reconstruction of clean monoclinic HfO<sub>2</sub>(001) in which S was then put in place of O at 0.9 per nm², recoil ejection of Hf from the surface, kick along the outward normal to the Hf atom, which has 5 Hf-O and 1 Hf-S bonds to the surface and lies 0.88 Å below the highest atom, 1.06 nm² cell at 0 K, one trajectory after a recoil of 15.38 eV, the departing fragment being the kicked atoms with any ligands that hung on them, less any that have broken away; r2SCAN molecular dynamics (remark: may be off, as the trajectory didn't conserve energy well); force pulling the departing fragment back (at 14.25 fs) 4.51 eV/Å; force pulling the departing fragment back (at 26.31 fs) 4.08 eV/Å; force pulling the departing fragment back (at 42.06 fs) 3.26 eV/Å; force pulling the departing fragment back (at 59.28 fs) 3.40 eV/Å; force pulling the departing fragment back (at 74.28 fs) 6.92 eV/Å; force pulling the departing fragment back (at 100.18 fs) 2.24 eV/Å